Calculated properties

We ran r²SCAN on Zn3ScN3 (space group P6_3/mmc) and found that its total magnetic moment per atom is 0.00 Bohr magnetons per atom. When Fe3Ge2Si (space group P6/mmm) is calculated with r²SCAN, the total magnetic moment per atom is 0.00 Bohr magnetons per atom. When AlTiN (space group R3m) is calculated with r²SCAN (remark: the magnetic order is undecided), the total magnetic moment per atom is 0.02 Bohr magnetons per atom. We ran r2SCAN+U on MnVSiO4 (space group Pnma) and found that its total magnetic moment per atom is 0.29 Bohr magnetons per atom. We ran r²SCAN on CaZr3P4 (space group R-3m) and found that its total magnetic moment per atom is 0.00 Bohr magnetons per atom. When MnGa(AsO4)2 (space group C2/c) is calculated with HSE06, the total magnetic moment per atom is 0.33 Bohr magnetons per atom. When ScMo2(BO3)3 (space group P-3c1) is calculated with r2SCAN+U, the total magnetic moment per atom is 0.00 Bohr magnetons per atom. We ran r²SCAN on Mn4Rh3Pt (space group P4/mmm) (remark: the magnetic order is undecided) and found that its total magnetic moment per atom is 2.18 Bohr magnetons per atom. When Pd6C (space group C2/m) is calculated with r²SCAN, the total magnetic moment per atom is 0.00 Bohr magnetons per atom. When Li9Ca2MgOF13 (space group I4/mmm) is calculated with r²SCAN, the total magnetic moment per atom is 0.00 Bohr magnetons per atom. We ran r2SCAN+U on FeGa2O4 (space group Imma) and found that its total magnetic moment per atom is 0.00 Bohr magnetons per atom. We ran r²SCAN on Zr3Ti2Mn3 (space group P6_3/mmc) and found that its total magnetic moment per atom is 0.63 Bohr magnetons per atom. We ran r²SCAN on monoclinic GaAlO3 (space group C2/m) and found that its total magnetic moment per atom is 0.00 Bohr magnetons per atom. We ran HSE06 on Al3V2O8 (space group P2_1) (remark: the magnetic order is undecided) and found that its total magnetic moment per atom is 0.23 Bohr magnetons per atom. We ran r2SCAN+rVV10 on FeTe2 (space group Pa-3) and found that its total magnetic moment per atom is 0.00 Bohr magnetons per atom. When Fe3Co4Al (space group P4/mbm) is calculated with r²SCAN, the total magnetic moment per atom is 1.87 Bohr magnetons per atom. When FeRhO3 (space group P6_3/mmc) is calculated with r2SCAN+U (remark: the magnetic order is undecided), the total magnetic moment per atom is 0.33 Bohr magnetons per atom. We ran HSE06 on Cs2CoO3 (space group Cmcm) and found that its total magnetic moment per atom is 0.00 Bohr magnetons per atom. When Bi2TeSe6 (space group C2) is calculated with r2SCAN+rVV10, the total magnetic moment per atom is 0.00 Bohr magnetons per atom. We ran r2SCAN+rVV10 on CsNaMn2P2 (space group P4/nmm) and found that its total magnetic moment per atom is 0.00 Bohr magnetons per atom. We ran r²SCAN on Ca2RuO5 (space group P-1) and found that its total magnetic moment per atom is 0.00 Bohr magnetons per atom. When YSi2N3 (space group P2_1/c) is calculated with r²SCAN, the total magnetic moment per atom is 0.00 Bohr magnetons per atom. We ran r2SCAN+rVV10 on 2H-VSe2 and found that its total magnetic moment per atom is 0.00 Bohr magnetons per atom. We ran r2SCAN+U on Cu3CdMnSbO6 (space group C2) and found that its total magnetic moment per atom is 0.00 Bohr magnetons per atom. We ran r2SCAN+rVV10 on AgHg2AlSe4 (space group I-42m) and found that its total magnetic moment per atom is 0.00 Bohr magnetons per atom. When Mo4C (space group P4/nmm) is calculated with r²SCAN, the total magnetic moment per atom is 0.00 Bohr magnetons per atom. When Ti2VNi9 (space group P-6m2) is calculated with r²SCAN (remark: the magnetic order is undecided), the total magnetic moment per atom is 0.08 Bohr magnetons per atom. We ran r²SCAN on YHg2 (space group P6/mmm) and found that its total magnetic moment per atom is 0.08 Bohr magnetons per atom. When Co3AsP (space group P1) is calculated with r2SCAN+rVV10, the total magnetic moment per atom is 0.00 Bohr magnetons per atom. We ran r²SCAN on Ca2CuIn (space group P-3m1) and found that its total magnetic moment per atom is 0.00 Bohr magnetons per atom. We ran r²SCAN on Cr2Mn3SiC (space group Fd-3m) and found that its total magnetic moment per atom is 0.37 Bohr magnetons per atom. We ran r²SCAN on NbPO5 (space group C2221) and found that its total magnetic moment per atom is 0.00 Bohr magnetons per atom.